First-principles data

[CCSD(T)//PBE0-D3(BJ)] gas-phase reaction CFCOH → CHF + CO (remark: not checked against measurements): reaction enthalpy at 298 K = 36.2 kJ/mol
[r²SCAN-D4//PBE0-D3(BJ)] gas-phase reaction Li(hfac) + H2O → Li(OH) + Hhfac, hfac: hexafluoroacetylacetonato (remark: not checked against measurements): reaction enthalpy at 298 K = 183.0 kJ/mol
[r²SCAN-D4//PBE0-D3(BJ)] gas-phase reaction Al(C2H5)2Cp → Al(C2H5)2 + Cp (remark: not checked against measurements): reaction enthalpy at 298 K = 322.7 kJ/mol
[CCSD(T)//ωB97X-D3(BJ)] addition channel of the gas-phase MoOF₄ + BCl₃ reaction leading to Mo(BCl₂O)ClF₄ (remark: not checked against measurements): reaction enthalpy at 298 K = 31.2 kJ/mol
[ωB97M-V//ωB97X-D3(BJ)] gas-phase abstraction pathway from CuI + SiH₃ to Cu + SiH₃I (remark: this method missed its lab check on transition metals' reaction enthalpies): reaction enthalpy at 298 K = -36.3 kJ/mol, Gibbs energy of reaction at 100 °C and 1 bar = -22.8 kJ/mol, Gibbs energy of reaction at 200 °C and 1 bar = -19.2 kJ/mol, Gibbs energy of reaction at 300 °C and 1 bar = -15.7 kJ/mol, Gibbs energy of reaction at 400 °C and 1 bar = -12.3 kJ/mol
[ωB97M-V//PBE0-D3(BJ)] gas-phase reaction SiH3(NMe2) + H2O → SiH2(NMe2)(OH) + H2: reaction enthalpy at 298 K = -96.4 kJ/mol, Gibbs energy of reaction at 298 K and 1 bar = -88 kJ/mol, Gibbs energy of reaction at 500 K and 1 bar = -82 kJ/mol, Gibbs energy of reaction at 700 K and 1 bar = -78 kJ/mol
[PBE0-D3(BJ)//ωB97X-D3(BJ)] the gas-phase silylation ZrF4 + Si2H6 → Zr(SiH3)F3 + SiH3F (remark: not checked against measurements): reaction enthalpy at 298 K = 102.7 kJ/mol
[PBE0-D3(BJ)] gas-phase reaction Ge(nPr)Cl3 → GeHCl3 + propene (remark: not checked against measurements): reaction enthalpy at 298 K = 143.0 kJ/mol, reaction entropy at 298 K and 1 bar = 165 J/(mol K)